CaLaIrO$_{6}$ (calcium lanthanum iridium oxide) (P-31c, No. 163); r²SCAN; bulk elastic modulus: 110 GPa
SrLa$_{2}$Se$_{3}$ (strontium lanthanum selenide) (P-3m1, No. 164); r²SCAN+rVV10; bulk elastic modulus: 63 GPa
Tm$_{2}$Te$_{3}$ (thulium telluride) (Fddd, No. 70); r²SCAN+rVV10; bulk elastic modulus: 38 GPa
LaCoNiSi$_{2}$ (lanthanum cobalt nickel silicide) (I-4m2, No. 119); r²SCAN; bulk elastic modulus: 121 GPa
ScHfCu4 (P4/mmm); r²SCAN; bulk elastic modulus: 129 GPa
AgPt$_{2}$Te$_{3}$ (silver platinum telluride) (P-3m1, No. 164); r²SCAN; bulk elastic modulus: 52 GPa
K3VS4 (Pnma); r²SCAN+rVV10; bulk elastic modulus: 23 GPa
Ag5Ge2O6 (P-31m); r²SCAN; bulk elastic modulus: 157 GPa
GaO$_{9}$P$_{3}$ (P2$_{1}$/c, No. 14); r²SCAN; bulk elastic modulus: 57 GPa
V3Te (Pm-3n); r²SCAN; bulk elastic modulus: 191 GPa
Ca$_{3}$Se$_{2}$Te (Immm, No. 71); r²SCAN+rVV10; bulk elastic modulus: 49 GPa
CCr$_{2}$Ge$_{2}$Sc$_{2}$ (I4/mmm, No. 139); r²SCAN; bulk elastic modulus: 101 GPa
Bi2Pd3O8 (C2/m); r²SCAN; bulk elastic modulus: 135 GPa
K2Zn(H2P2O7)2·2H2O (P-1); r²SCAN; bulk elastic modulus: 25 GPa
Nb5SnB2 (I4/mcm); r²SCAN; bulk elastic modulus: 198 GPa
Ti3FeRu2 (P4/mmm); r²SCAN; bulk elastic modulus: 201 GPa